1. Ag3Cu3Sn2 (space group Pmm2): revPBE+D3(BJ) density of states within about 0.2 eV of the Fermi level 0.263 states/eV per atom
2. HgGeO3 (space group R32), -2% isotropic strain within the (0001) plane: WC (remark: doubtful) density of states within about 0.2 eV of the Fermi level 0.041 states/eV per atom
3. ZrTiSe<sub>2</sub>Te<sub>2</sub> (space group Pm), using the TiPtSe<sub>2</sub>Te<sub>2</sub> cell parameters: optB88-vdW (remark: doubtful) density of states within about 0.2 eV of the Fermi level 0.306 states/eV per atom
4. WCsN<sub>2</sub>F (space group P4/mmm): PBEsol density of states within about 0.2 eV of the Fermi level 0.366 states/eV per atom
5. Sn<sub>3</sub>NbS<sub>4</sub>Se<sub>4</sub>, two-dimensional crystal: SCAN density of states within about 0.2 eV of the Fermi level 0.161 states/eV per atom
6. NbSSe (space group P-6m2): PBEsol density of states within about 0.2 eV of the Fermi level 0.896 states/eV per atom
7. TiSn<sub>2</sub>Se<sub>3</sub>Te<sub>3</sub> (space group P3m1): LDA density of states within about 0.2 eV of the Fermi level 0.418 states/eV per atom
8. yttrium copper cobalt phosphide YCuCoP<sub>2</sub> (space group I-4m2): PBE density of states within about 0.2 eV of the Fermi level 0.343 states/eV per atom
9. BiRuO3 (space group R3c), -3.6% biaxial strain in the (0001) plane: PBE density of states within about 0.2 eV of the Fermi level 0.792 states/eV per atom, energy relative to the unstrained cell 21.21 meV/atom, mean in-plane stress, positive in tension -5.505 GPa
10. Zr<sub>2</sub>AsO (space group R-3m), at 7.5 gigapascals: rev-vdW-DF2 density of states within about 0.2 eV of the Fermi level 0.530 states/eV per atom, mean Fermi velocity 4.631 10⁵ m/s
11. bcc aluminium: PBEsol density of states within about 0.2 eV of the Fermi level 0.427 states/eV per atom, energy relative to the hcp structure 65.86 meV/atom
12. Sb<sub>2</sub>B<sub>3</sub>N<sub>5</sub> (space group Fmm2): rev-vdW-DF2 density of states within about 0.2 eV of the Fermi level 0.284 states/eV per atom